Calculated properties

r²SCAN gives Sr$_{2}$ZrPt$_{4}$Sn$_{3}$ (space group P$\bar{4}$m2, No. 115) a Sr-site V$_{zz}$ of 1.81 ×10²¹ V/m², a Sr-site field-gradient asymmetry parameter of 0.72, a magnitude of the Sr quadrupole coupling constant of 13.3 MHz, a highest-frequency Sr NQR line of 2.13 MHz, a Zr-site V$_{zz}$ of 6.74 ×10²¹ V/m² and a Zr-site field-gradient asymmetry parameter of 0.00.
r²SCAN predicts that Sc3GaO (space group C2/c) has a bulk modulus K of 90 GPa.
r²SCAN predicts that Ag$_{3}$Ga$_{2}$Al$_{6}$ (space group R$\bar{3}$m, No. 166) has a spectral width of the indefinite-permittivity range of 0.00 eV and an average interband dielectric loss factor ε″ over the 800–2500 nm band of 94.
r²SCAN predicts that ScRuGa$_{2}$ (space group P2$_{1}$/m, No. 11) has a g(E$_{F}$) of 0.42 per eV per atom.